At the r²SCAN+rVV10 level, KMnAuS2 in No. 67 shows an Au–S nearest-neighbor distance of 2.32 Å, a Mn–S nearest-neighbor distance of 2.43 Å and a K–S nearest-neighbor distance of 3.23 Å.
At the r2SCAN level, Mg2InNbN4 in No. 31 shows a volume per atom of 14 Å³ per atom.
According to r²SCAN+U, InCrVF6 in No. 149 has a m*_DOS (electrons) of 2.6 m₀, a NC (300 K) of 1.1e+20 cm⁻³, a gap to the next-higher conduction band in the same spin channel of 0.23 eV, an absolute energy difference between the majority- and minority-spin conduction band edges of 0.96 eV, a density of states effective mass of holes of 18 m₀ and a Nv at 300 K of 2e+21 cm⁻³.
According to r²SCAN+rVV10, C8H12Cl2CuN6 in No. 14 has a me* at 4° from a of 12 m₀ and a b-axis electron effective mass of 32 m₀.